Crystal	Symmetry	Case	Method	Remark	Result
conversion of adsorbed CH₃C(O)₂CHC(CH)O and adsorbed oxygen into adsorbed CH₃C(O)₂CHC(C)O and adsorbed OH on Ru(101̄1)	-	-	optB88-vdW//rev-vdW-DF2	not checked against measurements	reaction energy (each species adsorbed separately) 0.13 eV
an adlayer of CHC on Co/Si-terminated CoSi(100)	-	1.17 nm² cell	RPBE//rev-vdW-DF2	not checked against measurements; the surface itself rearranges	mean formation energy per adsorbate (6.0 per nm², against CH4(g) and H2(g)) 3.93 eV; mean formation energy per adsorbate (6.8 per nm², against CH4(g) and H2(g)) 4.03 eV; mean formation energy per adsorbate (7.7 per nm², against CH4(g) and H2(g)) 4.18 eV; mean formation energy per adsorbate (9.4 per nm², against CH4(g) and H2(g)) 4.41 eV; mean formation energy per adsorbate (10.2 per nm², against CH4(g) and H2(g)) 4.47 eV
Mo3B2	P4/mbm	r2SCAN structure	HSE06 + Boltzmann transport with a constant mean free path	the same calculation in r2SCAN missed its lab check	ordinary weak-field Hall coefficient at 295 K (negative if electron-like) (field along a) -1.01 ×10⁻¹⁰ m³/C; ordinary weak-field Hall coefficient at 295 K (negative if electron-like) (field along c) -1.08 ×10⁻¹⁰ m³/C; ordinary weak-field Hall coefficient at 295 K (negative if electron-like) (averaged over directions) -1.03 ×10⁻¹⁰ m³/C
an O vacancy holding one H in amorphous In-Ga-Zn oxide (In:Ga:Zn = 2:1:1)	-	charge -1, with H bonded to Ga at 1.71 Å, In at 1.95 Å, and 2.60 Å from the nearest O	r2SCAN	a learned potential made the glass; this method's wavenumbers just missed their lab check	highest harmonic wavenumber of H 1476 cm-1; Bader charge of H -0.46 e
Ni₂Si(100) (δ phase, Ni termination) with Mg on one top-plane Ni site	-	b < a < c setting	RPBE on rescaled rev-vdW-DF2 geometries	the same calculation in rev-vdW-DF2 missed its lab check on pure metals; run without spin, though it may be magnetic	segregation energy (from the like site 4.4 Å deep, negative if this site is favored) -1.19 eV
free pair of neutral boron and zinc atoms	-	ΔE = E_pair − ΣE_atom, lowest electronic state identified	scalar-relativistic r²SCAN	not checked against measurements	interaction energy (0.8 Å apart) 61.38 eV; interaction energy (0.9 Å apart) 38.67 eV; interaction energy (1 Å apart) 24.97 eV; interaction energy (1.1 Å apart) 16.16 eV; interaction energy (1.2 Å apart) 10.30 eV; interaction energy (1.3 Å apart) 6.373 eV
amorphous indium gallium zinc oxide (In:Ga:Zn = 1:3:6 in atomic ratio) with interstitial hydrogen	-	sample #6 (154 atoms), Fermi level at the CBM, relative to ½H₂	HSE06	a learned potential made the glass; not checked against measurements	formation energy at the most stable site (charge +1) -0.66 eV; formation energy at the most stable site (charge -1, counting only the hydride at -1) 0.55 eV; formation energy at the most stable site (charge -1, as a hydroxyl beside two trapped electrons) -0.11 eV
bare Rh(111) slab	-	Si atom (in Cl2Si; bonded to 2 Cl, and to 3 Rh of the surface; one of 2 alike) of reacted Si2Cl6 (split into 2 × Cl2Si (on Rh) and 2 × Cl (on Rh)), adsorbed at a surface density of 1.01 × 10¹⁴ per cm²	r²SCAN+rVV10	other products may be lower	shortest bond length Si-Cl 2.05 Å; longest bond length Si-Cl 2.15 Å; shortest bond length Si-Rh (to the surface) 2.24 Å; longest bond length Si-Rh (to the surface) 2.84 Å; height above the adsorbate-free surface's top heavy atom 1.9 Å
gaseous IF	-	name: iodine monofluoride	ωB97X-D3(BJ)	-	Hirshfeld charge on the I atom 0.19 e; Hirshfeld charge on the F atom -0.19 e
gas-phase ligand-exchange reaction MoOF₄ + SiH₂Cl₂ → MoH(O)F₃ + SiHCl₂F	-	-	r²SCAN-D4//ωB97X-D3(BJ)	not checked against measurements	activation enthalpy at 298 K (from separated reactants, singlet path) 69.2 kJ/mol
bare (100) face of TiN vs. amorphous Al₂O₃ with 7.2 OH per nm²	-	initial uptake of Mo(C6H6)2 after the inhibitor bis(dimethylamino)dimethylsilane (100 Pa; a full layer wherever it stays), precursor partial pressure 10 Pa	transition-state theory on optB88-vdW//r²SCAN+rVV10 (no better than guessing on published processes)	r2SCAN+rVV10 missed its lab check on sticking probabilities; first steps on ideal surfaces, not a film's selectivity; one patch of a glass that a learned potential made; the slab has a lower form; this approach missed its lab check on selectivity; uptake on TiN(100) is rough	log10 of the uptake rate on TiN(100) over that on Al2O3 (150 °C) 3.9
aqueous cleavage of the Si-Si bond of SiH(NH2)2-SiH3 (a cluster model of silicon-rich nitride) by OH⁻	-	microsolvated by 3 extra waters, 1 mol/L etchant, associative route	LC-ωPBE-D3(BJ)/SMD//B3LYP-D4	this method missed its lab check	Gibbs energy of the reactant complex relative to the separated reactants (25 °C) 37.6 kJ/mol; Gibbs energy of the first transition state relative to the separated reactants (Si-O forms, 25 °C) 49.3 kJ/mol; Gibbs energy of the first intermediate relative to the separated reactants (adduct, 25 °C) 28.0 kJ/mol; Gibbs energy of the second transition state relative to the separated reactants (Si-Si breaks, 25 °C) 44.8 kJ/mol; Gibbs energy of the second intermediate relative to the separated reactants (with the bond broken and a new group on the center, 25 °C) 8.1 kJ/mol; Gibbs energy of the third transition state relative to the separated reactants (H transfer, 25 °C) 14.0 kJ/mol
amorphous Si₃N₄ with 4.3 NH₂ and 4.3 NH per 100 Å² of surface	-	reaction [C2H3O2]* + Hf(NEtMe)4 → NEtMe* + [C2H3O2]Hf(NEtMe)3 (Hf(NEtMe)4 = tetrakis(ethylmethylamido)hafnium) at a full inhibitor layer of acetic acid (bound by AcOH + NH2* → C2H3O2* + NH3; 4.3 per nm²), 1.16 nm² surface unit cell	r²SCAN+rVV10	not checked against measurements; crowded by its periodic images; from a constrained structure, not a true saddle; its edge-sharing tetrahedra may be unusually reactive; one patch of a glass that a learned potential made; the slab has a lower form	activation barrier (from the adsorbed state) 2.59 eV
gas-phase reaction MoOF4 + SiH(NH2)3 → MoH(O)F3 + SiF(NH2)3	-	second reactant: a molecular model of a hydride on nitride; surface modeled: silicon nitride	CCSD(T)//ωB97X-D3(BJ)	not checked against measurements	reaction enthalpy at 298 K -60.6 kJ/mol
intermediate in the gas-phase ligand-exchange reaction Al(CH₃)₂Cl + AlH₃ → AlH(CH₃)Cl + AlH₂(CH₃)	-	singlet state, after bond formation but before bond cleavage	ωB97X-D3(BJ)	-	entropy at 298 K and 1 bar relative to the separated reactants -157.6 J/(mol K); Al-Al distance (additional bond between the two reactants) 2.56 Å; Al-Al Mayer bond order (additional bond between the two reactants) 0.31; total Hirshfeld charge on the first reactant's atoms 0.04 e
amorphous In-Ga-Zn-O (In:Ga:Zn = 2:1:2)	-	O atom (neighbours Zn at 2.00 Å (which has 4 O), Zn at 2.02 Å (4 O), In at 2.18 Å (5 O), In at 2.25 Å (6 O); 2.7 Å from the defect) at an O vacancy (charge 0; the missing O was bonded to 2 Ga and 1 Zn; nearest metals Ga at 1.4 Å, Ga at 1.7 Å, Zn at 2.0 Å, Zn at 3.0 Å and In at 3.2 Å)	r2SCAN	not checked against measurements; a learned potential made the glass; with the core hole its sign may differ	initial-state O 1s binding-energy shift (relative to its element's mean in the defect-free film) 0.27 eV; initial-state O 1s binding-energy shift (relative to the same atom without the defect) 0.19 eV
amorphous Al2O3 with 7.2 OH per nm²	-	reaction O-H* + Mo(MeCp)(CO)2(NO) → O-Mo(CO)2(NO)* + MeCpH (Mo(MeCp)(CO)2(NO) = dicarbonyl(methylcyclopentadienyl)(nitrosyl)molybdenum) at a full inhibitor layer of (dimethylamino)trimethylsilane (bound by SiMe3(NMe2) + H* → SiC3H9* + C2H7N; 2.7 per nm²), less one molecule per cell,, 1.11 nm² cell, gas at 10 Pa	transition-state theory on optB88-vdW//r²SCAN+rVV10	not checked against measurements; an unconfirmed saddle; one patch of a glass that a learned potential made; the slab has a lower form; with estimated vibrations	log10 of the rate constant of the reaction from the adsorbed state in s⁻¹ (250 °C) -1.0
Ti at the Σ13 (431)[1̄11] symmetric tilt grain boundary in fcc Cu	-	one solute per 0.98 nm² of boundary area	r2SCAN	only its sign was checked against measurements	Rice-Wang change in the work of separation per solute atom (negative if embrittling) (solute left where the cleavage finds it) 0.73 eV; change in the work of separation per area (solute left where the cleavage finds it) 0.12 J/m²
gas-phase dissociative electron attachment e⁻ + Ta(NtBu)Br → TaBr + NtBu⁻	-	-	B2GP-PLYP-D3(BJ)//ωB97X-D3(BJ)	not checked against measurements; includes a large, rough spin-orbit shift; a ground state's spin is unsure; spin-contaminated	thermochemical threshold energy at 0 K 6.13 eV
the reaction H2* → 2 H* on Ir(111) precovered with 2.9 CH2CHCH2 per nm²	-	1.03 nm² cell	harmonic transition-state theory on RPBE//rev-vdW-DF2	the saddle is mainly another motion than the bond's breaking	log10 of the forward rate constant in s⁻¹ (200 °C) 10.3; log10 of the forward rate constant in s⁻¹ (300 °C) 10.7; log10 of the forward rate constant in s⁻¹ (400 °C) 11.0; log10 of the backward rate constant in s⁻¹ (300 °C, per site at unit coverages) 7.3; log10 of the reaction probability per collision from the gas (300 °C, if the layer doesn't block it) -3.5
dipolar dissociation (DD) channel e⁻ + AsO₂H → H⁻ + [AsO₂]⁺ + e⁻ (gas phase)	-	-	PBE0-D3(BJ)//ωB97X-D3(BJ)	not checked against measurements	thermochemical threshold energy at 0 K 12.47 eV
one Cu atom on free-standing monolayer 1H-MoTe2 with O in place of one Te of the upper face	-	where it lands from below	r²SCAN+rVV10	this method missed its lab check	height above the sheet's mid-plane -2.80 Å
amorphous In-Ga-Zn-O (In:Ga:Zn = 3:1:1)	-	Zn atom (bonded to 4 O at 1.92 to 2.00 Å), sample 2, generated by quenching, no defect introduced	r2SCAN	such values missed their lab check; a learned potential made the glass	quadrupole coupling C_Q of ⁶⁷Zn -15.4 MHz; field-gradient asymmetry η 0.48
amorphous gallium zinc oxide with an atomic Ga:Zn ratio of 2:1	-	Ga atom (bonded to 4 O at 1.84 to 1.90 Å), sample 1, generated by quenching, no defect introduced	LAK on r²SCAN geometries	such values missed their lab check; a learned potential made the glass	quadrupole coupling C_Q of ⁷¹Ga 16.1 MHz
a free-standing (10-10) film of 6 cation layers cut from wurtzite (P63mc) GaN	-	2×1 cell, with 2 HF taken up on each face per 33 Å² cell	r²SCAN+rVV10	not checked against measurements	surface stress along the cell's 6.37 Å edge (positive if tensile) -0.42 N/m; surface stress perpendicular to the cell's 6.37 Å edge (positive if tensile) 0.03 N/m; magnitude of the shear surface stress along the cell's 6.37 Å edge 0.00 N/m
H₃PO₄-mediated Si–N bond cleavage in the Si(NH₂)₃-NHSi(NH₂)₃ cluster model of SiN_x in water	-	microsolvated by 3 extra waters, 1 mol/L etchant, associative route	PBE0-D3(BJ)/SMD//B3LYP-D4	this method missed its lab check	Gibbs energy of the reactant complex relative to the separated reactants (25 °C) -38.9 kJ/mol; Gibbs energy of the first transition state relative to the separated reactants (Si-O forms, 25 °C) -12.5 kJ/mol; Gibbs energy of the first intermediate relative to the separated reactants (adduct, 25 °C) -72.5 kJ/mol; Gibbs energy of the second transition state relative to the separated reactants (H transfer, 25 °C) -46.2 kJ/mol; Gibbs energy of the second intermediate relative to the separated reactants (adduct, 25 °C) -65.8 kJ/mol; Gibbs energy of the third transition state relative to the separated reactants (Si-N breaks, 25 °C) -50.9 kJ/mol
one F atom replacing one O atom in amorphous In-Zn oxide (In:Zn atomic ratio 5:1)	-	in place of an O atom that was bonded to Zn at 1.87 and 1.91 Å and In at 2.03 Å, Fermi level at the bottom of the conduction band, with 1/2 F₂ and 1/2 O₂ as references	r2SCAN	a learned potential made the glass; not checked against measurements; one site in one model; in a larger cell the conduction band may take its electrons; includes a lasting rearrangement of the glass	formation energy (charge -1) 1.11 eV
gaseous MnH(CO)3	-	name: tricarbonylhydridomanganese	CCSD(T)//ωB97X-D3(BJ)	not checked against measurements; a ground state's spin is unsure; spin-contaminated	vertical ionization energy 7.48 eV; vertical electron affinity 1.14 eV; adiabatic electron affinity 1.70 eV
the gas-phase dissociative electron attachment e⁻ + SiEtF → SiEt + F⁻	-	-	r²SCAN-D4//ωB97X-D3(BJ)	not checked against measurements	thermochemical threshold energy at 0 K 2.91 eV
low-density amorphous structure of InGaZnO₄ at 5.53 grams per cubic centimetre	-	Ga atom (neighbours O at 1.79, 1.83, 1.89 and 1.95 Å; nearest metal Zn at 2.82 Å; 3.06 Å from the defect) at an O vacancy (charge +2; the missing O was bonded to 1 In and 2 Ga; nearest metals In at 2.3 Å, Ga at 2.5 Å, Zn at 2.9 Å, Ga at 3.1 Å and Ga at 3.5 Å)	HSE06 on r²SCAN geometries	such values missed their lab check; a learned potential made the glass	quadrupole coupling C_Q of ⁷¹Ga -20.9 MHz; field-gradient asymmetry η 0.46
Gd-doped wurtzite GaN with Gd on 50% of cation sites	-	0 GPa, one Ga₂₄Gd₂₄N₄₈ quasirandom supercell, lowest of the unconstrained ferroelectric switching paths found, 48 formula units	LDA	not checked against measurements	switching barrier 42.0 meV per formula unit
gas-phase dissociation SiPh(OMe) → SiPh + OCH3	-	-	PBE0-D3(BJ)//ωB97X-D3(BJ)	not checked against measurements	bond dissociation energy at 0 K 4.42 eV